Computed values

formula & symmetry & system & functional & remark & electron affinity (EA) [eV] & lab value \\
\hline
Ga$_2$AlNAs$_2$ & #8 & (010) slab, 7.5-Å-thick slab & mBEEF & - & 3.86 & - \\
Ca2ZrO4 & Pbam & (010) surface, 9.8 Å film & PBEsol & - & 1.52 & - \\
AgBi$_3$O$_4$Br$_2$ & #38 & (110) slab, 7.8-Å-thick slab & r2SCAN & - & 3.21 & - \\
GeTe & P4/m & (100) surface, 11.1 Å film & r2SCAN & - & 4.13 & GeTe (R3m): electron affinity = 4.2 eV (2e+20 carriers per cm³, from Al-Al2O3-GeTe junction, tunnelling) \\
HgAsP & #156 & (11$\bar{2}$0) slab, 7.0-Å-thick slab & HISS & - & 4.62 & - \\
TaIrO$_4$ & #12 & (100) slab, 11.9-Å-thick slab & PBEsol & - & 5.59 & - \\
RbKBi$_2$O$_4$ & #5 & (100) slab, 13.1-Å-thick slab & PBEsol & - & 3.06 & - \\
matlockite-type BaFI & #129 & (100) slab, 9.2-Å-thick slab & HSE06@PBE & - & 1.27 & - \\
W$_2$S$_3$Te & - & 2D form & r2SCAN & doubtful & 4.36 & - \\
UB$_2$O$_6$ & #5 & 2D form, 2 ML & rVV10 & - & 5.82 & - \\
YFBr$_2$ & #71 & 2D form, 4 ML & HSEsol & - & 3.47 & - \\
Mo2S3Te & - & sheet & PBEsol & doubtful & 4.57 & - \\
K2NiF4-type Ca$_2$SiO$_4$ & - & (100) slab, 7.1-Å-thick slab & LDA & - & 1.16 & - \\
HfZrS$_2$Se$_2$ & #12 & 2D form, 1L nanosheet & SCAN+rVV10 & - & 5.16 & - \\
La$_4$N$_2$O$_3$ & #12 & (010) slab, 3.7-Å-thick slab & r²SCAN+rVV10 & - & 1.33 & - \\
Hg3S2Te & Cc & (010) surface, 6.5 Å film & HSE06 & - & 4.12 & - \\
ThS$_2$ & #225 & (311) slab, 11.9-Å-thick slab & PBEsol+SOC & - & 3.35 & - \\
Th$_2$S$_2$SeH$_2$ & - & 2D form & HSE12 & - & 4.09 & - \\
KZnP & #194 & (11$\bar{2}$0) slab, 4.0-Å-thick slab & r2SCAN & - & 1.43 & - \\
Mn2CoO6 & - & neutral O vacancy (next to 1 Co and 2 Mn) in a sheet, 27-atom cell & r²SCAN+rVV10 & not the ground state; doubtful & 7.17 & - \\
V$_3$PO$_7$ & - & (11$\bar{2}$0)-oriented film, ~8 Å thick, indexed on the ordered crystal's axes, outermost V replaced by Ti & PBEsol+U & - & 5.02 & - \\
PtO$_2$ & #205 & (001) slab, 7.4-Å-thick slab & r2SCAN & - & 6.57 & - \\
wurtzite CdO & - & (11$\bar{2}$0) slab, 3.6-Å-thick slab & PBEsol & - & 4.80 & - \\
L-Mg$_2$NF & - & (001) slab, 5.0-Å-thick slab & HSE12s & - & 1.91 & - \\